clean platinum (111) versus OH-terminated amorphous SiO2 (4.1 OH/nm²), initial uptake of HfCl4 after the inhibitor trimethoxy(propyl)silane (100 Pa; a full layer wherever it stays), partial pressure of the precursor: 10 Pa / transition-state theory on optB88-vdW//r²SCAN+rVV10 (no better than guessing on published processes) (remark: r2SCAN+rVV10 missed its lab check on sticking probabilities; first steps on ideal surfaces, not a film's selectivity; one patch of a glass that a learned potential made; the limits are for a further step that takes 1 s or no time; the slab has a lower form; this approach missed its lab check on selectivity; uptake on Pt(111) is rough) / lower limit of the common logarithm of the Pt(111)-to-SiO2 uptake-rate ratio at 150 °C: -5.4 / lower limit of the common logarithm of the Pt(111)-to-SiO2 uptake-rate ratio at 250 °C: 4.7 / lower limit of the common logarithm of the Pt(111)-to-SiO2 uptake-rate ratio at 350 °C: 2.2 / upper limit of log10 of the uptake rate on Pt(111) over that on SiO2 at 150 °C: 0.0 / upper limit of log10 of the uptake rate on Pt(111) over that on SiO2 at 250 °C: 7.7 / upper limit of log10 of the uptake rate on Pt(111) over that on SiO2 at 350 °C: 7.3